{"compound": "intermetallic FeRu2Sn3", "space_group": "Imma", "method": "DFT (PBEsol)", "mean distance from Ru to its 10 nearest neighbours [Å]": 2.728}